First-principles data

Within HSE06-D3(BJ)//r²SCAN+rVV10, the reaction O-GaMe2* + Me2NNH2 → O-GaMe(NHNMe2)* + CH4 (co-reactant's ligand exchange; following O-H* + GaMe3 → O-GaMe2* + CH4; the grafted Ga is bonded to one O and one OH of the surface) on α-cristobalite SiO2(101) slab with 4.9 single Si–OH groups per square nanometer of surface (lateral cell size 1.63 nm²) (remark: r2SCAN+rVV10 missed its lab check on barriers) is found to have an activation barrier (from the adsorbed state) of 1.30 eV, a transition-state energy (relative to the separated reactants) of -0.01 eV and a reverse barrier (from the adsorbed products) of 0.82 eV.
Within r²SCAN+rVV10, the etch step (*Ge)(*GeF)(*Si)SiF + H(g) → (*Ge)(*GeF)SiHF + *Si• (H• breaking the Si-Si back bond) on F-covered Si0.5Ge0.5(100) surface (2×1, 1 F on each dimer atom) (at a site with one Si that starts bonded to F at 1.59, Si at 2.35, Ge at 2.39 and Ge at 2.47 Å, whose 2.35 Å bond breaks, 1.22 nm² cell) (remark: this method missed its lab check on barriers; for an etchant aimed at that atom, though a free one may go elsewhere; no saddle was found; one random arrangement of the alloy; semilocal DFT tends to lower or remove radicals' barriers) is found to have an activation barrier (from the start of the path) of 0.00 eV.
The etch step (*N)3SiF + FNO(g) → (*N)2SiF2 + *N(NO) (FNO breaking the Si-N back bond) on a-Si3N4 (4.3 F nm⁻², 4.3 NH nm⁻²) (site: Si, initial bonds: F 1.58 Å, N 1.73 Å, N 1.77 Å, N 1.80 Å, bond broken: 1.77 Å, cell area: 1.16 nm²) was studied in RPBE//r²SCAN+rVV10 (remark: r2SCAN+rVV10 missed its lab check on barriers; a lower path may exist; its edge-sharing tetrahedra may be unusually reactive; one patch of a glass that a learned potential made; one site of one small amorphous model; the saddle may be that of another motion; the surface is metastable, as it has a lower form), where its activation barrier (from the adsorbed state) equals 0.83 eV, its transition-state energy (relative to the separated reactants) equals 0.81 eV and its reverse barrier equals 0.96 eV.
Within RPBE//r²SCAN+rVV10, the reaction Sb(CH3)3(g) → Sb(CH3)2* + CH3* (dissociative adsorption; Sb(CH3)2 goes to the Ge adatom and CH3 to the Ge rest atom) at an adatom and the nearest rest atom (bare Ge and bare Ge) on clean Ge(111)-2x2, adatom model (lateral cell area of 1.66 nm²) (remark: r2SCAN+rVV10 missed its lab check on barriers; a higher saddle may lie on the way; a spin crossing wasn't calculated; its electronic state is in doubt) is found to have an activation barrier (from the adsorbed state) of 1.18 eV, a transition-state energy (relative to the separated reactants) of 1.37 eV, a reverse barrier of 2.10 eV and an overall barrier (largest rise from any state to a later one) of 1.37 eV.
The etch step (*Si)SiH3 + *Si-H → *Si-*Si + SiH4(g) (SiH4 leaving, with a neighbour's H; once the site has reacted with 2 H2) on Si(110), with one H on each top Si atom (1.25 nm² cell) was studied in HSE06-D3(BJ)//r²SCAN+rVV10 (remark: r2SCAN+rVV10 missed its lab check on barriers; a higher saddle may lie on the way; the saddle covers only part of the step), where its activation barrier equals 1.67 eV.